First-principles data

1. tetragonal Mg2ZrPt9 [P4/mmm, tetragonal]: HSE12s density of states N(E) averaged over approximately EF ± 0.4 eV 0.564 states/eV per atom
2. W [Im-3m]: WC density of states N(E) averaged over approximately EF ± 0.4 eV 0.501 states/eV per atom
3. Ca2Zn3InGa4 [C222], Zr substituting for Ca, 1 in 6: HSE06 density of states N(E) averaged over approximately EF ± 0.4 eV 0.216 states/eV per atom
4. monoclinic AgMnO2 [C2/m, monoclinic]: PBEsol (remark: not the ground state; doubtful: the moment doesn't fit the electron count, so bands are partly filled on this k-mesh) density of states N(E) averaged over approximately EF ± 0.4 eV 0.288 states/eV per atom, degree of spin polarisation around EF 18.34 %, largest single-site spin moment (m_max) 3.306 μB
5. tetragonal Y2ZrP3 [I4/mmm, tetragonal], point defect P_i^{×}, 30-atom cell: r2SCAN density of states N(E) averaged over approximately EF ± 0.4 eV 0.227 states/eV per atom
6. Pt5InBi [P4/mmm], Cd substituting for Bi, 1 in 4: AM05 density of states N(E) averaged over approximately EF ± 0.4 eV 0.504 states/eV per atom
7. L12 Pt3In, point defect Mo_In, 1 in 8: HSE12 density of states N(E) averaged over approximately EF ± 0.4 eV 0.417 states/eV per atom
8. rhombohedral Co3GaAl3 [R-3m, rhombohedral], point defect Ga_Co^{×}, 28-atom cell: PBEsol density of states N(E) averaged over approximately EF ± 0.4 eV 0.555 states/eV per atom, degree of spin polarisation around EF 1.29 %, total spin moment per cell 1.434 μB, largest single-site spin moment (m_max) 0.248 μB
9. trigonal Pt4SSe7 [P3m1, trigonal]: rVV10 density of states N(E) averaged over approximately EF ± 0.4 eV 0.272 states/eV per atom
10. rhombohedral B6C [R-3m, rhombohedral], point defect Ge_C, 1 in 8: r2SCAN+D3(BJ)-ATM density of states N(E) averaged over approximately EF ± 0.4 eV 0.113 states/eV per atom
11. hexagonal MnNi6Sb [P-6m2, hexagonal]: PBEsol (remark: not the ground state) density of states N(E) averaged over approximately EF ± 0.4 eV 1.109 states/eV per atom, degree of spin polarisation around EF 6.92 %, largest single-site spin moment (m_max) 3.367 μB
12. tetragonal BaPdGeSi2 [I4mm, tetragonal], point defect V_Pd^{×}, 45-atom cell: r2SCAN-L density of states N(E) averaged over approximately EF ± 0.4 eV 0.372 states/eV per atom